{"compound": "zirconium trisulphide", "space_group": "P2₁/m", "system": "As_S center, at (0.03, 0.25, 0.83) on a 2e lattice site", "method": "r2SCAN+rVV10 with HSE06 band edges", "ZPL energy for hole capture by the -1 charge state [eV]": 1.32, "Franck–Condon shift for hole capture at charge -1 [eV]": 0.27, "average phonon energy ⟨ħω⟩ for hole trapping at a defect of charge -1 [meV]": 32, "Huang–Rhys factor S (lower bound, hole capture, q = -1)": 8.4, "classical hole capture barrier (q = -1) [eV]": 1.04, "E_em (radiative h⁺ capture, initial charge -1) [eV]": 1.05}
{"compound": "(001) In₇MgBa₂ surface", "space_group": "P-4m2", "system": "outermost layer Ba, subsurface In", "method": "r2SCAN", "WF [eV]": 2.08}
{"compound": "(102) FeCa₂O₃Cl surface", "space_group": "P4/nmm", "system": "outermost layer O, subsurface Fe, Ca, O and O, from the bulk band edges", "method": "HSE06", "VBM depth below vacuum [eV]": 5.41}
{"compound": "SBT", "space_group": "Aea2", "system": "V_Bi center", "method": "r2SCAN with HSE06 band edges", "remark": "By its imaginary polar vibration the perfect crystal would distort at 0 K, and these numbers are for the undistorted form", "(+2/+1) defect level above the top of the valence band [eV]": 0.98, "(+2/+1) defect level below the bottom of the conduction band [eV]": 2.72, "(+1/-3) defect level above the top of the valence band [eV]": 1.58, "(+1/-3) defect level below the bottom of the conduction band [eV]": 2.12}
{"compound": "TiO2", "space_group": "P42/mnm", "system": "Al migration by the interstitial mechanism, rutile, charge +3", "method": "r2SCAN", "barrier to migration in the [0 0 1] direction [eV]": 0.34, "upper-bound estimate of the three-dimensional migration energy barrier [eV]": 1.59}
{"compound": "SbP5O14", "space_group": "Pnma", "system": "interstitial O, in the growth that favours it most", "method": "r2SCAN with HSE06 band edges", "formation energy (E_F = E_g/2) [eV]": 0.03}
{"compound": "(010) aluminium tantalate surface", "space_group": "Pbcn", "system": "outermost layer 2 O, subsurface Al", "method": "r2SCAN", "displacement of surface oxygen atoms away from the middle of the slab [Å]": 0.06}
{"compound": "(10-10) NH₆InP₂O₆ surface", "space_group": "P6₃mc", "system": "outermost layer half a plane of H₂P₂, subsurface O, from the bulk band edges", "method": "r2SCAN+rVV10", "EA [eV]": 1.68}